rev-vdW-DF2 gives solid Fe2(C3H6Se2)(CO)6 (C3H6Se2 has SMILES [Se-]CCC[Se-]) (molecular crystal, space group P21, 2 formula units per primitive cell, an ordered model of a disordered crystal) a mean bond length ⟨d(Fe–C)⟩ of 1.766 Å, a mean bond length ⟨d(Fe–Se)⟩ of 2.383 Å, a mean bridged Fe···Fe interatomic distance of 2.566 Å, a closest intermolecular C···H contact of 2.71 Å, a closest intermolecular O···H contact of 2.52 Å and a closest intermolecular Se···H contact of 2.94 Å.